{"compound": "diamond-cubic germanium", "system": "substitutional silver (Ag_Ge), net spin 0 μB at charge +1 and 1 μB at charge 0", "method": "DD-r²SCAN + one-dimensional multiphonon theory with HSE06 coupling", "remark": "the spin is unsure; depends on the cell's size; from an extrapolated curve; such values missed their lab check badly, and real capture can be far faster", "direct multiphonon capture cross-section at 300 K (hole capture at charge 0) [cm²]": 4.4e-14}
{"compound": "wurtzite GaN", "space_group": "P63mc", "system": "Na on Ga's site, net spin 3 μB at charge +1 and 2 μB at charge 0", "method": "DD-r²SCAN + one-dimensional multiphonon theory with HSE06 coupling", "remark": "the spin is unsure; the carrier changes its orbital on the way; such values missed their lab check badly, and real capture can be far faster", "direct multiphonon capture cross-section at 300 K (hole capture at charge 0) [cm²]": 2.9e-15}
{"compound": "4H-silicon carbide", "system": "fluorine-for-carbon substitution (F_C), on the quasi-cubic site of C, net spin 0 μB at charge +1 and 1 μB at charge 0", "method": "HSE06 + one-dimensional multiphonon theory", "remark": "from an extrapolated curve; near or past the s-wave limit, so it only shows fast capture; such values missed their lab check badly, and real capture can be far faster", "direct multiphonon capture cross-section at 300 K (electron capture at charge +1) [cm²]": 4.4e-13, "direct multiphonon capture cross-section at 150 K (electron capture at charge +1) [cm²]": 9.5e-13, "direct multiphonon capture cross-section at 450 K (electron capture at charge +1) [cm²]": 2.7e-13, "direct multiphonon capture coefficient at 300 K (electron capture at charge +1) [cm³/s]": 8.7e-06, "activation energy of the capture cross-section near 300 K (electron capture at charge +1) [eV]": -0.03}
{"compound": "diamond cubic silicon", "system": "copper interstitial defect (Cu_i), net spin 0 μB at charge +1 and 1 μB at charge 0", "method": "r²SCAN + one-dimensional multiphonon theory with HSE06 coupling", "remark": "depends on the cell's size; other routes probably dominate; such values missed their lab check badly, and real capture can be far faster", "direct multiphonon capture cross-section at 300 K (electron capture at charge +1) [cm²]": 2.1e-15}
{"compound": "IGZO", "space_group": "P2/m", "system": "gallium-site vacancy (V_Ga), with its cations ordered, net spin 1 μB at charge -2 and 0 μB at charge -3", "method": "HSE06 + one-dimensional multiphonon theory", "remark": "one charge is never the lowest (negative U); the same atoms are lower as another defect; the carrier changes its orbital on the way; from an extrapolated curve; other routes probably dominate; such values missed their lab check badly, and real capture can be far faster", "direct multiphonon capture cross-section at 300 K (hole capture at charge -3) [cm²]": 2.6e-16, "direct multiphonon capture cross-section at 150 K (hole capture at charge -3) [cm²]": 2.1e-16, "direct multiphonon capture cross-section at 450 K (hole capture at charge -3) [cm²]": 3.8e-16, "direct multiphonon capture coefficient at 300 K (hole capture at charge -3) [cm³/s]": 2.1e-09, "activation energy of the capture cross-section near 300 K (hole capture at charge -3) [eV]": 0.02}
{"compound": "baddeleyite-type hafnium oxide", "system": "tantalum interstitial defect (Ta_i), net spin 0 μB at charge +1 and 1 μB at charge 0", "method": "HSE06 + one-dimensional multiphonon theory", "remark": "the carrier changes its orbital on the way; from an extrapolated curve; near or past the s-wave limit, so it only shows fast capture; such values missed their lab check badly, and real capture can be far faster", "direct multiphonon capture cross-section at 300 K (electron capture at charge +1) [cm²]": 2e-13, "direct multiphonon capture cross-section at 150 K (electron capture at charge +1) [cm²]": 4.1e-13, "direct multiphonon capture cross-section at 450 K (electron capture at charge +1) [cm²]": 1.3e-13, "direct multiphonon capture coefficient at 300 K (electron capture at charge +1) [cm³/s]": 1.9e-06, "activation energy of the capture cross-section near 300 K (electron capture at charge +1) [eV]": -0.03}
{"compound": "hafnium silicate", "space_group": "I41/amd", "system": "aluminum-for-silicon substitution (Al_Si), net spin 1 μB at charge 0 and 0 μB at charge -1", "method": "HSE06 + one-dimensional multiphonon theory", "remark": "the same atoms are lower as another defect; the carrier changes its orbital on the way; from an extrapolated curve; near or past the s-wave limit, so it only shows fast capture; such values missed their lab check badly, and real capture can be far faster", "direct multiphonon capture cross-section at 300 K (hole capture at charge -1) [cm²]": 7.6e-13, "direct multiphonon capture cross-section at 150 K (hole capture at charge -1) [cm²]": 1.3e-12, "direct multiphonon capture cross-section at 450 K (hole capture at charge -1) [cm²]": 5.8e-13, "direct multiphonon capture coefficient at 300 K (hole capture at charge -1) [cm³/s]": 4.7e-06, "activation energy of the capture cross-section near 300 K (hole capture at charge -1) [eV]": -0.02}
{"compound": "bixbyite indium oxide", "system": "chromium-for-indium substitution (Cr_In), on the In site with 6 O neighbours at a mean 2.19 Å, net spin 1 μB at charge +2 and 2 μB at charge +1", "method": "r²SCAN + one-dimensional multiphonon theory with HSE06 coupling", "remark": "from an extrapolated curve; other routes probably dominate; depends on where the coupling is taken; such values missed their lab check badly, and real capture can be far faster", "direct multiphonon capture cross-section at 300 K (electron capture at charge +2) [cm²]": 7.8e-17}
{"compound": "wurtzite ZnO", "space_group": "P63mc", "system": "vacancy of O next to a vacancy of O, net spin 0 μB at charge +2 and 1 μB at charge +1", "method": "DD-r²SCAN + one-dimensional multiphonon theory with HSE06 coupling", "remark": "one charge is never the lowest (negative U); from an extrapolated curve; near or past the s-wave limit, so it only shows fast capture; such values missed their lab check badly, and real capture can be far faster", "direct multiphonon capture cross-section at 300 K (electron capture at charge +2) [cm²]": 2.5e-12}
{"compound": "monoclinic zirconia", "space_group": "P21/c", "system": "tellurium-for-oxygen substitution (Te_O), on the O site with 4 Zr neighbours at a mean 2.21 Å, net spin 1 μB at charge +3 and 0 μB at charge +2, in a metastable form at charge +2", "method": "r²SCAN + one-dimensional multiphonon theory with HSE06 coupling", "remark": "it has rearranged away from the named sites; one charge is never the lowest (negative U); the host also self-traps holes; the repulsion is overstated; such values missed their lab check badly, and real capture can be far faster", "direct multiphonon capture cross-section at 300 K (hole capture at charge +2) [cm²]": 1.6e-22}
{"compound": "β-Si3N4", "space_group": "P63/m", "system": "Se on N's site, on the N site with 3 Si neighbours at a mean 1.73 Å, net spin 0 μB at charge +1 and 1 μB at charge 0, in a metastable form at charge +1", "method": "r²SCAN + one-dimensional multiphonon theory with HSE06 coupling", "remark": "one charge is never the lowest (negative U); one vibration describes it poorly; such values missed their lab check badly, and real capture can be far faster", "direct multiphonon capture cross-section at 300 K (hole capture at charge 0) [cm²]": 1.9e-17}
{"compound": "β-gallium oxide", "space_group": "C2/m", "system": "tellurium-for-oxygen substitution (Te_O), on the O site with 3 Ga neighbours at a mean 1.91 Å, net spin 0 μB at charge +2 and 1 μB at charge +1", "method": "HSE06 + one-dimensional multiphonon theory", "remark": "a lower electronic state was found; one charge is never the lowest (negative U); one vibration describes it poorly; the host also self-traps holes; the repulsion is overstated; depends on where the coupling is taken; such values missed their lab check badly, and real capture can be far faster", "direct multiphonon capture cross-section at 300 K (hole capture at charge +1) [cm²]": 1e-20, "direct multiphonon capture cross-section at 150 K (hole capture at charge +1) [cm²]": 2.6e-22, "direct multiphonon capture cross-section at 450 K (hole capture at charge +1) [cm²]": 7.1e-20, "direct multiphonon capture coefficient at 300 K (hole capture at charge +1) [cm³/s]": 6.2e-14, "activation energy of the capture cross-section near 300 K (hole capture at charge +1) [eV]": 0.13}
{"compound": "alpha-alumina", "system": "iridium interstitial defect (Ir_i), net spin 0 μB at charge +3 and 1 μB at charge +2, in a metastable form at charge +3", "method": "HSE06 + one-dimensional multiphonon theory", "remark": "the same atoms are lower as another defect; from an extrapolated curve; other routes probably dominate; such values missed their lab check badly, and real capture can be far faster", "direct multiphonon capture cross-section at 300 K (electron capture at charge +3) [cm²]": 1.7e-17, "direct multiphonon capture cross-section at 150 K (electron capture at charge +3) [cm²]": 1.8e-17, "direct multiphonon capture cross-section at 450 K (electron capture at charge +3) [cm²]": 3.4e-17, "direct multiphonon capture coefficient at 300 K (electron capture at charge +3) [cm³/s]": 3.1e-10, "activation energy of the capture cross-section near 300 K (electron capture at charge +3) [eV]": 0.03}
{"compound": "zinc-blende SiGe", "system": "germanium-site vacancy (V_Ge), an ordered alloy, net spin 0 μB at charge 0 and 1 μB at charge -1", "method": "HSE06 + one-dimensional multiphonon theory", "remark": "the same atoms are lower as another defect; the spin is unsure; from an extrapolated curve; such values missed their lab check badly, and real capture can be far faster", "direct multiphonon capture cross-section at 300 K (electron capture at charge 0) [cm²]": 2.1e-18, "direct multiphonon capture cross-section at 150 K (electron capture at charge 0) [cm²]": 2.7e-20, "direct multiphonon capture cross-section at 450 K (electron capture at charge 0) [cm²]": 1.4e-17, "direct multiphonon capture coefficient at 300 K (electron capture at charge 0) [cm³/s]": 4.2e-11, "activation energy of the capture cross-section near 300 K (electron capture at charge 0) [eV]": 0.14}
{"compound": "carbon", "space_group": "Fd-3m", "system": "vacancy (V_C), net spin 3 μB at charge -1 and 2 μB at charge -2", "method": "r²SCAN + one-dimensional multiphonon theory with HSE06 coupling", "remark": "from an extrapolated curve; other routes probably dominate; such values missed their lab check badly, and real capture can be far faster", "direct multiphonon capture cross-section at 300 K (electron capture at charge -1) [cm²]": 2.9e-19}
{"compound": "α-quartz SiO2", "space_group": "P3221", "system": "P on Si's site, net spin 1 μB at charge 0 and 0 μB at charge -1, in a metastable form at charge 0", "method": "DD-r²SCAN + one-dimensional multiphonon theory with HSE06 coupling", "remark": "one charge is never the lowest (negative U); one vibration describes it poorly; such values missed their lab check badly, and real capture can be far faster", "direct multiphonon capture cross-section at 300 K (electron capture at charge 0) [cm²]": 1.5e-15}
{"compound": "Si2N2O", "space_group": "Cmc21", "system": "vacancy of Si, net spin 1 μB at charge -1 and 0 μB at charge -2, in a metastable form at charge -2", "method": "HSE06 + one-dimensional multiphonon theory", "remark": "one charge is never the lowest (negative U); the carrier changes its orbital on the way; from an extrapolated curve; other routes probably dominate; such values missed their lab check badly, and real capture can be far faster", "direct multiphonon capture cross-section at 300 K (hole capture at charge -2) [cm²]": 1.2e-16, "direct multiphonon capture cross-section at 150 K (hole capture at charge -2) [cm²]": 1.7e-16, "direct multiphonon capture cross-section at 450 K (hole capture at charge -2) [cm²]": 1.6e-16, "direct multiphonon capture coefficient at 300 K (hole capture at charge -2) [cm³/s]": 9.4e-10, "activation energy of the capture cross-section near 300 K (hole capture at charge -2) [eV]": 0.01}